## CaF2-type CoSi2, Cd on the Co site, 1 in 16
PBEsol results
density of states within about 0.4 eV of the Fermi level: 0.329 states/eV per atom

## monoclinic NaO2Cl (space group No. 15), (110)-oriented surface, 12.9 Å film
r2SCAN results
surface energy: 0.2 J/m2

## orthorhombic TiVO4 (space group No. 44), (010)-oriented surface, 3.8 Å film
SOGGA results
remark: doubtful
magnetic moment: 0.1 μB/atom

## monoclinic Ba2CN2I2 (space group No. 12), (010)-oriented surface, 9.5 Å film
r2SCAN+SOC results
ionization potential: 5.0 eV

## orthorhombic TaTi4WRu6 (space group No. 44)
PET-OMat-S (machine-learned potential) results
shear modulus (Hill average): 79.91 GPa
Young's modulus (Hill average): 214.2 GPa
highest zone-centre vibration of the computed cell: 278.9 cm⁻¹
energy of mixing from Ta5WRu6 and Ti5WRu6 in the Immm structure: 21.30 meV/atom
Poisson's ratio (Hill average): 0.340
longitudinal speed of sound in a polycrystal: 5.533 km/s

## hexagonal Zr6CoSn2 (space group No. 189), Sc on the Zr site (13-fold site), 1 in 18
r2SCAN results
substitution energy: 0.0 eV

## Hf2VS4Te2, P on the S site (next to 1 Hf and 2 V) in a sheet, 1 in 12
r2SCAN results
lattice constant a: 3.563 Å
lattice constant b: 19.28 Å
height between the outermost atoms: 3.729 Å
mean distance from the doped site to its 3 nearest neighbours: 2.411 Å
change in area per atom: -0.533 %

## orthorhombic TiVCSi (space group No. 25), neutral vanadium monovacancy (12-fold site), 32-atom cell
PBEsol results
remark: doubtful: the average over energy may be far from the value at the Fermi level itself, and can even change the other way
density of states within about 0.4 eV of the Fermi level: 0.671 states/eV per atom

## trigonal ordered Sc0.375In0.375Al0.25N (space group No. 156)
PBEsol results
computed widest gap near the Fermi level: 1.681 eV
computed gap between filled and empty levels: 1.681 eV

## tetragonal MgZn2Se3 (space group No. 119), (100)-oriented surface, 8.1 Å film
vdW-DF3-opt1 results
electron affinity: 4.0 eV

## hexagonal La3AuAl3Si2 (space group No. 189), (10-10)-oriented surface, 12.5 Å film
PBEsol results
surface energy: 1.1 J/m2

## hexagonal NbIrIn (space group No. 189), (10-10)-oriented surface, 20.0 Å film
r2SCAN results
mean distance to the nearest neighbour: 2.715 Å
distance between the film's outermost nuclei: 18.52 Å
shortest distance between two atoms: 2.559 Å

## monoclinic LiCrBr4 (space group No. 10), 2D sheet, 3 layers
HISS results
computed band gap: 2.9 eV

## tetragonal ScAsS (space group No. 129), (100)-oriented surface, 10.9 Å film
PBEsol results
computed smallest direct gap: 0.751 eV

## TaW2Mo (space group Imm2), neutral Ta vacancy, 36-atom cell
HSE06 results
density of states within about 0.4 eV of the Fermi level: 0.420 states/eV per atom

## tetragonal HfZr4Ag (space group No. 123), (110)-oriented surface, 8.8 Å film
r2SCAN results
work function: 3.8 eV

## hexagonal Zr3CN2 (space group No. 187), P on the N site (site 1 of 2), 1 in 12
r2SCAN results
remark: doubtful: the average over energy may be far from the value at the Fermi level itself, and can even change the other way
density of states within about 0.4 eV of the Fermi level: 0.261 states/eV per atom

## monoclinic CsTlTeSe2 (space group No. 12), (010)-oriented surface, 5.4 Å film
PBEsol results
ionization potential: 3.7 eV

## InGa2Al3As6 (space group R3), P substituting for As (site 2 of 4), 1 in 24
HSE06 results
computed widest gap near the Fermi level: 1.647 eV
computed gap between filled and empty levels: 1.647 eV

## hexagonal HfGe2 (space group No. 180), (0001)-oriented surface, 21.0 Å film
HSEsol results
work function: 3.8 eV

## tetragonal Hf8Si (space group No. 139), (100)-oriented surface, 18.6 Å film
LDA results
remark: doubtful: it includes the strain energy of another functional's geometry
surface energy: 2.3 J/m2

## monoclinic Pb3SnS4 (space group No. 6), neutral S monovacancy (site 3 of 4), 32-atom cell
rVV10 results
mean outward shift of the defect site's first shell of neighbours: -0.115 Å
largest shift of a host atom: 0.265 Å

## rhombohedral ScBi2InO6 (space group No. 146)
GW (G₀W₀@r2SCAN) results
computed widest gap near the Fermi level: 4.088 eV
computed gap between filled and empty levels: 4.088 eV

## Mg2RhAu (space group P4/mmm), neutral Mg-on-Rh antisite, 32-atom cell, from the pure elements
mBEEF results
remark: doubtful: it includes the strain energy of another functional's geometry
formation energy: 1.3 eV

## hexagonal CoGa2Al6 (space group No. 189), (10-10)-oriented surface, 11.8 Å film
r2SCAN results
mean distance to the nearest neighbour: 2.484 Å
distance between the film's outermost nuclei: 10.17 Å
shortest distance between two atoms: 2.399 Å

## tetragonal VAu (space group No. 129), neutral vanadium monovacancy, 32-atom cell
PBEsol results
density of states within about 0.4 eV of the Fermi level: 1.067 states/eV per atom

## YCoAl2 (space group Cmcm)
r2SCAN results
density of states within about 0.2 eV of the Fermi level: 0.718 states/eV per atom

## hexagonal CoPdNi2 (space group No. 187), (11-20)-oriented surface, 3.8 Å film
HSE06 results
density of states within about 0.2 eV of the Fermi level: 0.223 states/eV per atom
spin polarisation near the Fermi level: -7.54 %
largest spin moment on one atom: 2.292 μB

## rhombohedral HfZrIr3W (space group No. 160)
r2SCAN results
volume: 17 Å³/atom

## tetragonal FePd5Au2 (space group No. 139), Mn on the Fe site, 1 in 4
HSE06 results
remark: doubtful: the cells may be in different spin or electronic states, so their differences needn't come from the stated change
net spin moment of the cell: 0.054 μB

## hexagonal MoSi2, Be on the Si site, 1 in 18
SCAN+rVV10 results
remark: doubtful: it includes the strain energy of another functional's geometry
substitution energy: -0.1 eV

## hexagonal Co3Zn (space group No. 187), (11-20)-oriented surface, 6.3 Å film
HSE12s results
remark: doubtful: the cells may be in different spin or electronic states, so their differences needn't come from the stated change
magnetic moment: 1.5 μB/atom